DFT results

formula & space group & case & method & remark & ΔE$_f$ [eV] \\
\hline
monoclinic CdLiRbS$_2$ & C2/m, no. 12 & neutral Li vacancy, 30-atom cell, μ$_i$ = μ$_i$(pure element) & HSE06 hybrid DFT & doubtful: it includes the strain energy of another functional's geometry & 3.9 \\
cubic Cu$_6$CaO$_8$ & Fm-3m, no. 225 & neutral Cu vacancy, 30-atom cell, μ$_i$ = μ$_i$(pure element) & HSE06 hybrid DFT & doubtful: it includes the strain energy of another functional's geometry & 2.3 \\
cubic Y$_2$BaO$_4$ & Fd-3m, no. 227 & neutral interstitial Y, 28-atom cell, μ$_i$ = μ$_i$(pure element) & SevenNet-l3i5 (machine-learned potential) & doubtful: the cell, or its vacuum, may be too small for this result & 3.1 \\
rhombohedral WZr$_3$C$_4$ & R-3m, no. 166 & neutral W vacancy, 32-atom cell, μ$_i$ = μ$_i$(pure element) & DFT (PBEsol) & - & 4.9 \\
Cd3Zn4Se7 & R3 & neutral Se vacancy (next to 2 Cd and 2 Zn), 28-atom cell, from the pure elements & HSE06 hybrid DFT & - & 3.1 \\
trigonal Zn$_5$HgS$_6$ & P3m1, no. 156 & neutral Zn vacancy (site 1 of 5), 36-atom cell, μ$_i$ = μ$_i$(pure element) & DFT (PBEsol) & - & 4.0 \\
triclinic Al$_5$InAs$_6$ & P1, no. 1 & neutral Al vacancy (site 3 of 3), 36-atom cell, μ$_i$ = μ$_i$(pure element) & DFT (PBEsol) & - & 3.9 \\
BaCaZnS3 & Cmcm & neutral S vacancy (5-fold site), 36-atom cell, from the pure elements & r2SCAN meta-GGA & - & 3.6 \\
tetragonal W$_3$HfN$_2$ & P4mm, no. 99 & neutral W vacancy (site 2 of 3), 24-atom cell, μ$_i$ = μ$_i$(pure element) & MACE-MPA-0 (machine-learned potential) & - & 1.1 \\
hexagonal Ni$_3$Co$_3$Fe & P6$_3$/m, no. 176 & neutral Ni-on-Co antisite defect, 28-atom cell, μ$_i$ = μ$_i$(pure element) & DFT (PBEsol) & - & 0.1 \\
cubic SnZnCa & F-43m, no. 216 & neutral Sn vacancy, 24-atom cell, μ$_i$ = μ$_i$(pure element) & DFT (PBEsol) & - & 2.8 \\
orthorhombic ordered Mg$_{0.5}$Cd$_{0.25}$Zn$_{0.25}$Te & Amm2, no. 38 & neutral Cd-on-Zn antisite defect, 48-atom cell, μ$_i$ = μ$_i$(pure element) & PET-OMat-S (machine-learned potential) & - & -0.1 \\